Simulation summary

When an In atom (with a share of the trapped electrons; neighbours O at 2.12, 2.16 and 2.28 Å; nearest metal Zn at 2.60 Å; 1.79 Å from the defect) at an O vacancy (charge 0; the missing O was bonded to 1 In and 2 Zn; nearest metals Zn at 1.6 Å, In at 1.8 Å, Zn at 2.1 Å, Zn at 3.8 Å and In at 4.0 Å) in amorphous InGaZnO4 of low density (5.24 g/cm³) is calculated with r2SCAN ΔSCF (remark: not checked against measurements; a learned potential made the glass), the In 3d core-level binding energy shift relative to the In average in the defect-free film is -0.06 eV.

We ran r2SCAN ΔSCF on a native O interstitial (O$_{\mathrm{i}}$) in c-indium oxide (charge 0, atom: In with 7 O at 2.16 to 2.24 Å, 2.2 Å from the defect) (remark: such values missed their lab check, which had only other elements) and found that its In 3d binding energy shift with respect to the corresponding site in the pristine bulk is -0.03 eV, its In 3d binding energy minus its site-averaged value in the defect-free lattice is -0.02 eV, its initial-state In 3d binding-energy shift with respect to the corresponding site in the pristine crystal is -0.08 eV and its final-state relaxation contribution to the In 3d BE shift from the perfect-lattice value at the same site is 0.05 eV.

We ran r2SCAN ΔSCF on an In atom (neighbours O at 2.10, 2.13, 2.14, 2.28 and 2.37 Å; H at 1.91 Å; nearest metal Ga at 3.04 Å; 1.91 Å from the defect) at an O vacancy holding one H (charge -1; as H on metal; the missing O was bonded to 3 In and 1 Zn; nearest metals In at 2.2 Å, In at 2.2 Å, Zn at 2.3 Å, In at 2.3 Å and Ga at 3.2 Å) in In-Ga-Zn oxide (amorphous, 4:2:3 metal atomic ratio) (remark: not checked against measurements; a learned potential made the glass; it may ionize in a larger cell; metals trap two of the electrons, and in HSE06 such forms are almost never as stable as charge +1; without the cell's charged background, about 0.2 eV higher per unit of positive charge) and found that its In 3d core-level binding energy shift relative to the In average in the defect-free film is 0.19 eV.

We ran r2SCAN ΔSCF on an In atom (neighbours O at 2.05, 2.22, 2.33, 2.44 and 2.63 Å; H at 1.70 Å; nearest metal Zn at 3.05 Å; 1.7 Å from the defect) at interstitial H (charge -1; as H on metal; nearest metals In at 1.7 Å, Ga at 1.9 Å, Zn at 2.9 Å, Ga at 3.0 Å and Ga at 3.2 Å) in In-Ga-Zn oxide (amorphous, 3:1:2 metal atomic ratio) (remark: not checked against measurements; a learned potential made the glass; usually not the lowest form at this charge; without the cell's charged background, about 0.2 eV higher per unit of positive charge) and found that its In 3d core-level binding energy shift relative to the In average in the defect-free film is 0.19 eV.